{"compound": "H-covered In0.5Ga0.5P(001)-2×2", "system": "reaction InCH3(g) + H* → InH(CH3)* (insertion in a surface bond) at a surface P atom, one H per dimer, 1.28 nm² cell", "method": "r2SCAN+rVV10", "remark": "one random arrangement of the alloy", "In-P distance at the transition state (a bond that the reaction forms) [Å]": 3.34, "In-H distance at the transition state (a bond that the reaction forms) [Å]": 1.88, "P-H distance at the transition state (a bond that the reaction breaks) [Å]": 1.80, "lower bound on the transition state's imaginary frequency [cm-1]": 336}